the aqueous cleavage of the Hf-O bond of Hf(OH)3-OAl(OH)2(H2O) (a cluster model of doped or mixed HfO2) by F⁻ (3 further explicit waters, etchant at 1 mol/L, a path on which the metal first binds the new group) was studied in ωB97M-V/SMD//B3LYP-D4 (remark: this method missed its lab check; includes the metal's uptake of water; the metal may hold too few waters; forms with a further bridge, which can be much lower, were left out), where its electronic energy of the pre-reaction complex with respect to the separated reactants equals -157.4 kJ mol⁻¹, its electronic energy of the first saddle point (Hf–F bond formation) measured from the separated reactants equals -125.0 kJ mol⁻¹, its electronic energy, with respect to the isolated reactants, of the intermediate with the bond unbroken and a new group other than H2O bound to the metal centre equals -182.0 kJ mol⁻¹, its electronic energy of the hafnium–oxygen bond cleavage transition state (TS2) referenced to the infinitely separated reactants equals -131.5 kJ mol⁻¹ and its electronic energy change from the isolated reactants to the product complex equals -172.2 kJ mol⁻¹.
the reaction Al(N(CH3)2)(dmap)* → Al(N(CH3)2)* + dmap* on Al/Ni-terminated NiAl(110) (dmap: 1-dimethylamino-2-propoxide) was studied in RPBE//rev-vdW-DF2 (remark: a much lower path may exist; DFT didn't follow the whole path), where its activation barrier relative to the adsorbed reactant equals 1.66 eV.
Within ωB97M-V without VV10//ωB97X-D3(BJ), gaseous AlI2 (name: aluminium diiodide) (remark: not checked against measurements) is found to have a static isotropic electronic polarizability α_iso of 15.8 Å³.
the polar Pca2₁ phase of ZrO₂ with 6.25 cat.% Y and compensating vacancies on 1.56% of O sites ((001) film at -2% biaxial strain, one quasi-random Zr30Y2O63 cell) was studied in LDA (remark: not checked against measurements), where its a-axis length equals 5.116 Å, its unit-cell dimension along the b axis equals 4.931 Å and its c lattice parameter equals 5.135 Å.
Within r²SCAN on HSE06 geometries, the arsenic–zinc complex (As_Si–Zn_Si) in diamond cubic elemental silicon (Fd3̄m) (charge +1, spin 1, about C3v symmetry, nucleus: Si with 4 Si at 2.35 to 2.36 Å, 5.95 Å from the atom with the most spin, mean of 3 alike) (remark: the ground state is unsure; probably depends on the cell's size; the isotropic part lacks core polarization) is found to have a ²⁹Si isotropic hyperfine coupling constant of -4.23 MHz and a ²⁹Si anisotropic HFCC A_aniso (A∥ = A_iso + 2A_aniso) of -1.66 MHz.
The reaction Ru(tmm)(CO)3 → Ru(tmm)(CO)2* + CO* (Ru(tmm)(CO)3 = tricarbonyl(trimethylenemethane)ruthenium) at a full inhibitor layer of CF3COOH (bound by CF3COOH → C2O2F3* + ½ H2; 6.1 per nm²), less one molecule per cell, on Cu (111), bare (1.48 nm² cell) was studied in r²SCAN+rVV10 (remark: a surface atom is drawn up, over an unknown barrier; an unconfirmed saddle; the inhibitors move aside, over an unknown barrier), where its Bader partial charge on the reacting Cu atom in the transition-state structure equals 0.79 e, its Bader partial charge on the reacting Ru atom in the transition-state structure equals 0.77 e and its Bader partial charge on the reacting C atom in the transition-state structure equals 1.00 e.
Within LDA, SrTiO₃ in the perovskite structure with 1 La and 1 N substituting for Sr and O, respectively, per 4 f.u. (lowest arrangement found, stress-free, space group P1, pseudocubic axes a ≤ b ≤ c) (remark: the same calculation in r2SCAN+rVV10 missed its lab check; the cell is polar, so this may be a frozen ferroelectric's response; omits the quantum motion that keeps real SrTiO3 non-polar) is found to have an ω_soft (E ∥ a) of 100 cm⁻¹, a frequency of the b-polarised soft phonon of 138 cm⁻¹, a soft-mode wavenumber along c of 71 cm⁻¹, a soft-mode fraction of the ionic dielectric constant along a of 0.14, a soft-mode fraction of the ionic dielectric constant along b of 0.42 and a relative weight of the soft mode in the phonon part of the permittivity (E ∥ c) of 0.21.
Within r2SCAN, interstitial Cu in cubic Y2O3 (Ia-3) is found to have a distance between Cu and its nearest neighbor O in the +3 charge state of 2.10 Å and a distance between Cu and its nearest neighbor O in the +2 charge state of 2.08 Å.
The reaction Hf-N + HF → Hf-F + H-N of one molecule with one Hf-N bond in glassy Hf₂Si₂O₅N₂ (at one 2 Å bond picked as typical, with the attacked Hf bonded to 5 O and 1 N, and the leaving N to 2 Si and 1 Hf at angles of 100° and 139° to the bond, in the product) was studied in r²SCAN+rVV10 (remark: a learned potential made the glass; other bonds change too; the molecule splits at another bond first; the attacked bond doesn't fully break), where its QTAIM charge of the attacked Hf center equals 2.59 e, its Bader charge of the leaving nitrogen equals -1.94 e, its Bader charge of the molecule-derived F equals -0.77 e and its net Bader charge on the transferring H equals 0.47 e.
Within HSE06 (partly with r²SCAN force constants) + T-matrix and Boltzmann transport, oxygen on the carbon site (O_C) in 4H-carborundum (4H polytype, hexagonal (h) C site, charge +1, 1 unpaired electron, no free-carrier scattering, 1e20 defects/cm³) (remark: the same calculation in r2SCAN missed its lab check on dopants that give free carriers; the defect's scattering is probably a little low; leaves out scattering by the defect's spin or reorientation; from a small supercell, whose images affect the defect strongly) is found to have an average phonon-defect scattering rate at 2 THz of 0.35 ns⁻¹, an average phonon-defect scattering rate at 3 THz of 2.1 ns⁻¹, an average phonon-defect scattering rate at 4 THz of 9.1 ns⁻¹, an average phonon-defect scattering rate at 6 THz of 150 ns⁻¹, an average phonon-defect scattering rate at 8 THz of 130 ns⁻¹ and an average phonon-defect scattering rate at 12 THz of 86 ns⁻¹.
Within r2SCAN, an O atom (bonded to 3 In at 2.11 to 2.21 Å) in a-In–Ga–Zn–O with cation ratio In:Ga:Zn = 5:1:3 (defect-free, quenched sample 1) (remark: such values missed their lab check; a learned potential made the glass) is found to have a ¹⁷O quadrupole coupling constant (C_Q) of -3.51 MHz and a quadrupolar asymmetry of 0.83.
Within HSE06 on r²SCAN geometries, an O atom (bonded to 3 In; 3.05 Å from the defect) at interstitial H (charge -1; as H on metal; nearest metals In at 1.7 Å, Ga at 2.7 Å, Zn at 3.0 Å, Zn at 3.3 Å and Ga at 3.5 Å) in a-InGaZnO₄ (low density, 5.24 g/cc) (remark: such values missed their lab check; a learned potential made the glass; usually not the lowest form at this charge) is found to have a ¹⁷O quadrupole coupling constant (C_Q) of 4.60 MHz.